ωB97M-V/SMD//B3LYP-D4 run on the aqueous cleavage of the Si-Si bond of Si(OSiH3)2(SiH3)-SiH3 (a cluster model of silicon under its native oxide) by F⁻, 3 further explicit waters, etchant at 1 mol/L, associative path (remark: this method missed its lab check; no saddle was found, so a constrained structure stands in for it) finished: electronic energy of the first transition state relative to the separated reactants (Si-F forms) = -55.0 kJ/mol
ωB97M-V/SMD//B3LYP-D4 run on Ga–O bond cleavage in Ga(OH)2(H2O)-OGa(OH)2(H2O) (a cluster model of Ga2O3) by aqueous NH2OH attacking through its O atom, pathway with the entering group first bound to the metal, at 1 M etchant with 3 more explicit waters (remark: this method missed its lab check; includes the metal's uptake of water; the metal may hold too few waters; forms with a further bridge, which can be much lower, were left out) finished: electronic energy of the first transition state relative to the separated reactants (Ga-O forms and H transfer) = -63.0 kJ/mol, electronic energy of the intermediate relative to the separated reactants (with the bond whole and a new group other than water on the metal) = -98.6 kJ/mol, electronic energy of the second transition state relative to the separated reactants (Ga-O breaks) = -67.1 kJ/mol
ωB97M-V/SMD//B3LYP-D4 run on oxidation of the Ga–N bond in the GaN cluster model GaCl2(H2O)-NH2 by Br2 in aqueous solution, microsolvated by 3 additional H2O, c(etchant) = 1 mol/L, oxidation in multiple steps (remark: this method missed its lab check; no saddle was found, so a constrained structure stands in for it; includes the metal's uptake of water; the metal may hold too few waters) finished: electronic energy of the first transition state relative to the separated reactants (N-Br forms) = 40.8 kJ/mol
ωB97M-V/SMD//B3LYP-D4 run on F⁻-induced Si–Si bond scission in the silicon model cluster Si(SiH3)F2–SiH3 in water, microsolvated with 1 extra H2O, 1 mol·L⁻¹ etchant, associative (via adduct) (remark: this method missed its lab check; no saddle was found, so a constrained structure stands in for it; with so few waters the separated reactants lie too high, so the etchant seems too reactive) finished: electronic energy of the first transition state relative to the separated reactants (Si-F forms) = -15.6 kJ/mol, electronic energy of the second transition state relative to the separated reactants (Si-Si breaks) = -36.4 kJ/mol, electronic energy of the third transition state relative to the separated reactants (Si-O forms and H transfer) = -32.4 kJ/mol
ωB97M-V/SMD//B3LYP-D4 run on OH⁻-mediated Si–Ge bond scission in the SiGe model cluster SiF3-Ge(GeH3)3 in water, plus 3 explicit H2O, etchant conc. 1 M, proceeding associatively (remark: this method missed its lab check; no saddle was found, so a constrained structure stands in for it) finished: electronic energy of the first transition state relative to the separated reactants (Si-O forms and H transfer) = -24.9 kJ/mol
ωB97M-V/SMD//B3LYP-D4 run on cleavage of the Si–C bond of Si(OH)F2–CH3, a molecular model of a low-κ organosilicate dielectric, by a pair of HF molecules in water, extra explicit H2O: 3, etchant: 1 mol/L, preassociated, mechanism: associative (remark: this method missed its lab check; a structure keeps a stray imaginary mode) finished: electronic energy of the first transition state relative to the separated reactants (2 Si-F bonds form and 3 H transfers) = 72.0 kJ/mol
ωB97M-V/SMD//B3LYP-D4 run on cleavage of the Si-C bond in SiF3-CH2OH by aqueous HF2⁻, a cluster model for as-deposited and plasma-treated low-k dielectrics, plus 3 explicit H2O, etchant conc. 1 M, proceeding associatively (remark: this method missed its lab check; no saddle was found, so a constrained structure stands in for it) finished: electronic energy of the first transition state relative to the separated reactants (Si-F forms) = -29.5 kJ/mol
ωB97M-V/SMD//B3LYP-D4 run on Si–N bond scission by H3PO4 in water for the SiH3–NHSiH3 cluster model of H-rich SiN_x or polysilazane, plus 3 explicit H2O, etchant conc. 1 M, proceeding associatively (remark: this method missed its lab check; no saddle was found, so a constrained structure stands in for it) finished: electronic energy of the first transition state relative to the separated reactants (Si-O forms) = -20.8 kJ/mol
ωB97M-V/SMD//B3LYP-D4 run on Si–O bond-breaking step in the wet etching of SiO2 (modeled by the Si(OSiH3)3-OH cluster) by aqueous HO2⁻ with retention of the etchant's O–O bond, plus 3 explicit H2O, etchant conc. 1 M, proceeding associatively (remark: this method missed its lab check) finished: electronic energy of the first transition state relative to the separated reactants (Si-O forms) = -47.3 kJ/mol, electronic energy of the first intermediate relative to the separated reactants (adduct) = -78.9 kJ/mol, electronic energy of the second transition state relative to the separated reactants (H transfer) = -16.3 kJ/mol, electronic energy of the second intermediate relative to the separated reactants (adduct) = -17.2 kJ/mol, electronic energy of the third transition state relative to the separated reactants (Si-O breaks) = -11.1 kJ/mol
ωB97M-V/SMD//B3LYP-D4 run on HF2⁻-mediated Si–N bond scission in the SiCN model cluster SiF3-NHCH3 in water, plus 3 explicit H2O, etchant conc. 1 M, proceeding associatively (remark: this method missed its lab check; no saddle was found, so a constrained structure stands in for it) finished: electronic energy of the first transition state relative to the separated reactants (Si-F forms) = -28.6 kJ/mol
ωB97M-V/SMD//B3LYP-D4 run on oxidation of the germanium model compound Ge(OH)F2–GeH3 at its Ge–Ge bond with AcOOH in water, microsolvated by 3 additional H2O, c(etchant) = 1 mol/L, oxidation in multiple steps (remark: this method missed its lab check; no saddle was found, so a constrained structure stands in for it) finished: electronic energy of the first transition state relative to the separated reactants (Ge-O forms and Ge-Ge breaks) = -15.0 kJ/mol
ωB97M-V/SMD//B3LYP-D4 run on aqueous-phase attack of the NH2O⁻ ion that cleaves the Si–N bond of Si(NH2)3-N(SiH3)2 (a cluster representing silicon nitride), plus 3 explicit H2O, etchant conc. 1 M, proceeding associatively (remark: this method missed its lab check; no saddle was found, so a constrained structure stands in for it) finished: electronic energy of the first transition state relative to the separated reactants (Si-O forms) = -27.3 kJ/mol